DFT results

crystal  symmetry  method  minimum H–O interatomic distance [angstrom]  minimum H–C interatomic distance [angstrom]  minimum C–O interatomic distance [angstrom]  smallest carbon–carbon separation d_min [angstrom]  minimum O–S interatomic distance [angstrom]  minimum Cu–O interatomic distance [angstrom]
C14H22Cu3O16S2  P-1  r2SCAN+rVV10  0.97  1.08  1.26  1.37  1.45  1.93